Simulation summary

We ran DFT-r2SCAN on orthorhombic Ti3BBi (No. 63) and found that its titanium 3d occupation number per atom is 2.9, its occupied Ti 3d band center relative to the Fermi level is -1.65 eV, its boron 2p occupation number per atom is 2.7, its occupied B 2p band center relative to the Fermi level is -2.33 eV, its bismuth 6s occupation number per atom is 1.6 and its occupied Bi 6s band center relative to the Fermi level is -11.89 eV.